Computed values

| Crystal | Symmetry | System | Functional | Remark | Result |
|---|---|---|---|---|---|
| Ca3GeO | No. 62 | electron carriers | r2SCAN + spin-orbit coupling | The undoped crystal's own electrons and holes change the coefficient by 10 μV/K or more up to 10¹⁸ per cm³ at 600 K and up to 10¹⁹ at 900 K, and the second set's often at heavier doping and lower temperature too. Those values hang on the gap, and on giving electrons and holes the same relaxation time. r2SCAN usually makes a gap too narrow. HSE06 gives these bands a gap of 0.65 eV | thermoelectric power (TEP) at 900 K with doping of 1e+18 per cubic centimetre -26 uV/K; thermoelectric power (TEP) at 900 K with doping of 1e+19 per cubic centimetre -258 uV/K; thermoelectric power (TEP) at 900 K with doping of 1e+20 per cubic centimetre -166 uV/K; thermoelectric power (TEP) at 900 K with doping of 1e+21 per cubic centimetre -62 uV/K |
| CsAlN4H8 | No. 85 | electron carriers | HSE06 + spin-orbit coupling | - | thermoelectric power (TEP) at 900 K with doping of 1e+18 per cubic centimetre -522 uV/K; thermoelectric power (TEP) at 900 K with doping of 1e+19 per cubic centimetre -325 uV/K; thermoelectric power (TEP) at 900 K with doping of 1e+20 per cubic centimetre -146 uV/K |
| Mg3LaAs3 | No. 194 | electron carriers | HSE06 + spin-orbit coupling | - | thermoelectric power (TEP) at 900 K with doping of 1e+18 per cubic centimetre -666 uV/K; thermoelectric power (TEP) at 900 K with doping of 1e+19 per cubic centimetre -476 uV/K; thermoelectric power (TEP) at 900 K with doping of 1e+20 per cubic centimetre -281 uV/K; thermoelectric power (TEP) at 900 K with doping of 1e+21 per cubic centimetre -104 uV/K |
| Ba3P3N7 | No. 13 | holes in the valence band | HSE06 + spin-orbit coupling | - | thermoelectric power (TEP) at 900 K with doping of 1e+18 per cubic centimetre 747 uV/K; thermoelectric power (TEP) at 900 K with doping of 1e+19 per cubic centimetre 548 uV/K; thermoelectric power (TEP) at 900 K with doping of 1e+20 per cubic centimetre 350 uV/K; thermoelectric power (TEP) at 900 K with doping of 1e+21 per cubic centimetre 152 uV/K |
| BaTaS3 | P63/mmc | holes | r2SCAN + spin-orbit coupling | The undoped crystal's own electrons and holes change the coefficient by 10 μV/K or more up to 10²¹ per cm³ at 300 K, up to 10²¹ at 600 K and up to 10²¹ at 900 K, and the second set's often at heavier doping and lower temperature too. Those values, of which some even have their sign reversed, hang on the overlap, and on giving electrons and holes the same relaxation time. r2SCAN can close a real gap | thermoelectric power (TEP) at 900 K with doping of 1e+18 per cubic centimetre 4 uV/K; thermoelectric power (TEP) at 900 K with doping of 1e+19 per cubic centimetre 4 uV/K; thermoelectric power (TEP) at 900 K with doping of 1e+20 per cubic centimetre 3 uV/K; thermoelectric power (TEP) at 900 K with doping of 1e+21 per cubic centimetre -3 uV/K |
| cadmium diphosphide | No. 33 | electron carriers | HSE06 + spin-orbit coupling | - | thermoelectric power (TEP) at 900 K with doping of 1e+18 per cubic centimetre -682 uV/K; thermoelectric power (TEP) at 900 K with doping of 1e+19 per cubic centimetre -484 uV/K; thermoelectric power (TEP) at 900 K with doping of 1e+20 per cubic centimetre -289 uV/K; thermoelectric power (TEP) at 900 K with doping of 1e+21 per cubic centimetre -114 uV/K |
| SnBe2GeP4 | No. 82 | electron carriers | r2SCAN + spin-orbit coupling | - | thermoelectric power (TEP) at 900 K with doping of 1e+18 per cubic centimetre -622 uV/K; thermoelectric power (TEP) at 900 K with doping of 1e+19 per cubic centimetre -434 uV/K; thermoelectric power (TEP) at 900 K with doping of 1e+20 per cubic centimetre -250 uV/K; thermoelectric power (TEP) at 900 K with doping of 1e+21 per cubic centimetre -124 uV/K |
| orthorhombic CsPbBr3 | Pnma | holes | HSE06 + spin-orbit coupling | - | thermoelectric power (TEP) at 900 K with doping of 1e+18 per cubic centimetre 769 uV/K; thermoelectric power (TEP) at 900 K with doping of 1e+19 per cubic centimetre 570 uV/K; thermoelectric power (TEP) at 900 K with doping of 1e+20 per cubic centimetre 372 uV/K; thermoelectric power (TEP) at 900 K with doping of 1e+21 per cubic centimetre 176 uV/K |
| Mg2CdZn2Se5 | Imm2 | holes | r2SCAN + spin-orbit coupling | - | thermoelectric power (TEP) at 900 K with doping of 1e+18 per cubic centimetre 642 uV/K; thermoelectric power (TEP) at 900 K with doping of 1e+19 per cubic centimetre 444 uV/K; thermoelectric power (TEP) at 900 K with doping of 1e+20 per cubic centimetre 252 uV/K; thermoelectric power (TEP) at 900 K with doping of 1e+21 per cubic centimetre 110 uV/K |
| barium disilicide | No. 212 | electron carriers | r2SCAN + spin-orbit coupling | The undoped crystal's own electrons and holes change the coefficient by 10 μV/K or more up to 10¹⁹ per cm³ at 300 K, up to 10²⁰ at 600 K and up to 10²¹ at 900 K, and the second set's often at heavier doping and lower temperature too. Those values, of which some even have their sign reversed, hang on the gap, and on giving electrons and holes the same relaxation time. r2SCAN usually makes a gap too narrow. HSE06 gives these bands a gap of 0.36 eV | thermoelectric power (TEP) at 900 K with doping of 1e+18 per cubic centimetre 101 uV/K; thermoelectric power (TEP) at 900 K with doping of 1e+19 per cubic centimetre 95 uV/K; thermoelectric power (TEP) at 900 K with doping of 1e+20 per cubic centimetre 13 uV/K; thermoelectric power (TEP) at 900 K with doping of 1e+21 per cubic centimetre -167 uV/K |
| BiInTe | Pnma | holes | HSE06 + spin-orbit coupling | - | thermoelectric power (TEP) at 900 K with doping of 1e+18 per cubic centimetre -107 uV/K; thermoelectric power (TEP) at 900 K with doping of 1e+19 per cubic centimetre 88 uV/K; thermoelectric power (TEP) at 900 K with doping of 1e+20 per cubic centimetre 218 uV/K; thermoelectric power (TEP) at 900 K with doping of 1e+21 per cubic centimetre 67 uV/K |
| PtHfGe | No. 62 | electron carriers | r2SCAN + spin-orbit coupling | The undoped crystal's own electrons and holes change the coefficient by 10 μV/K or more up to 10²⁰ per cm³ at 300 K, up to 10²⁰ at 600 K and up to 10²¹ at 900 K, and the second set's often at heavier doping and lower temperature too. Those values hang on the overlap, and on giving electrons and holes the same relaxation time. HSE06 gives these bands no gap | thermoelectric power (TEP) at 900 K with doping of 1e+18 per cubic centimetre -23 uV/K; thermoelectric power (TEP) at 900 K with doping of 1e+19 per cubic centimetre -25 uV/K; thermoelectric power (TEP) at 900 K with doping of 1e+20 per cubic centimetre -38 uV/K; thermoelectric power (TEP) at 900 K with doping of 1e+21 per cubic centimetre -77 uV/K |
| SrAl2P2O8F2 | No. 19 | holes in the valence band | HSE06 + spin-orbit coupling | The holes are so heavy that they may hop rather than move in bands, which the calculation assumes | thermoelectric power (TEP) at 900 K with doping of 1e+18 per cubic centimetre 838 uV/K; thermoelectric power (TEP) at 900 K with doping of 1e+19 per cubic centimetre 640 uV/K; thermoelectric power (TEP) at 900 K with doping of 1e+20 per cubic centimetre 441 uV/K; thermoelectric power (TEP) at 900 K with doping of 1e+21 per cubic centimetre 243 uV/K |
| NiGeS3 | C2/m | holes | r2SCAN + spin-orbit coupling | The undoped crystal's own electrons and holes change the coefficient by 10 μV/K or more up to 10¹⁹ per cm³ at 900 K, and the second set's often at heavier doping and lower temperature too. Those values, of which some even have their sign reversed, hang on the gap, and on giving electrons and holes the same relaxation time. r2SCAN usually makes a gap too narrow | thermoelectric power (TEP) at 900 K with doping of 1e+18 per cubic centimetre -251 uV/K; thermoelectric power (TEP) at 900 K with doping of 1e+19 per cubic centimetre 502 uV/K; thermoelectric power (TEP) at 900 K with doping of 1e+20 per cubic centimetre 399 uV/K; thermoelectric power (TEP) at 900 K with doping of 1e+21 per cubic centimetre 205 uV/K |
| Pd2BaAs2 | No. 123 | holes in the valence band | r2SCAN + spin-orbit coupling | The undoped crystal's own electrons and holes change the coefficient by 10 μV/K or more up to 10²¹ per cm³ at 300 K, up to 10²¹ at 600 K and up to 10²¹ at 900 K, and the second set's often at heavier doping and lower temperature too. Those values, of which some even have their sign reversed, hang on the overlap, and on giving electrons and holes the same relaxation time. r2SCAN can close a real gap | thermoelectric power (TEP) at 900 K with doping of 1e+18 per cubic centimetre -16 uV/K; thermoelectric power (TEP) at 900 K with doping of 1e+19 per cubic centimetre -16 uV/K; thermoelectric power (TEP) at 900 K with doping of 1e+20 per cubic centimetre -16 uV/K; thermoelectric power (TEP) at 900 K with doping of 1e+21 per cubic centimetre -19 uV/K |
| Pd3Sr2O8 | No. 166 | holes in the valence band | r2SCAN + spin-orbit coupling | The undoped crystal's own electrons and holes change the coefficient by 10 μV/K or more up to 10¹⁸ per cm³ at 600 K and up to 10¹⁹ at 900 K, and the second set's often at heavier doping and lower temperature too. Those values, of which some even have their sign reversed, hang on the gap, and on giving electrons and holes the same relaxation time. r2SCAN usually makes a gap too narrow. HSE06 gives these bands a gap of 2.35 eV | thermoelectric power (TEP) at 900 K with doping of 1e+18 per cubic centimetre -71 uV/K; thermoelectric power (TEP) at 900 K with doping of 1e+19 per cubic centimetre 223 uV/K; thermoelectric power (TEP) at 900 K with doping of 1e+20 per cubic centimetre 357 uV/K; thermoelectric power (TEP) at 900 K with doping of 1e+21 per cubic centimetre 173 uV/K |